Formula  Symmetry  System  Functional  Remark  ΔEf [eV]
B2 MgAu  Pm-3m  neutral N in an interstitial position (N(i)), 32-atom cell, Au-rich  GGA-PBE  doubtful  1.5
calcium fluoride  Fm-3m  neutral Ca self-interstitial (Ca(i)), 24-atom cell, F-rich  r²SCAN+rVV10  doubtful: it includes the strain energy of another functional's geometry  18.4
Zr2CN  R-3m  neutral vacant N site (Va(N)), 28-atom cell, from the pure elements  MACE-MPA-0 (machine-learned potential)  -  3.4
AlTa  R-3m  neutral vacant Al site (Va(Al)), 32-atom cell, Ta-rich  revPBE  doubtful: it includes the strain energy of another functional's geometry  2.4
Cu5Lu  I-4m2  neutral Lu-on-Cu antisite (Lu(Cu)) (6-fold site), under -2% of biaxial strain in the (001) plane, 24-atom cell, Cu-rich  BLYP  doubtful: it includes the strain energy of another functional's geometry  3.6
15R-zinc sulphide  -  neutral vacant Zn site (Va(Zn)) (site 5 of 5), 40-atom cell, S-rich  LDA  -  2.1
CuKO  I4/mmm  neutral Cu self-interstitial (Cu(i)), 36-atom cell, from the pure elements  PET-OMat-S (machine-learned potential)  -  2.0
cubic perovskite cesium calcium fluoride  -  neutral Ca-on-Cs antisite (Ca(Cs)), 35-atom cell, from the pure elements  GGA-PBE  -  1.5
zinc silicate  I-42d  neutral vacant Zn site (Va(Zn)), 28-atom cell, from the pure elements  r²SCAN+rVV10  -  7.3
Al2Ru  Fddd  neutral Al-on-Ru antisite (Al(Ru)), 24-atom cell, Ru-rich  GGA-PBEsol  -  4.9
rhombohedral aluminium carbide  -  neutral vacant C site (Va(C)) (5-fold site), under +1.5% of biaxial strain in the (0001) plane, 49-atom cell, Al-rich  GGA-PBEsol  -  2.6
MoReS2Te2  Imm2  neutral S-on-Mo antisite, 24-atom cell, from the pure elements  GGA-PBE  doubtful: it includes the strain energy of another functional's geometry  3.3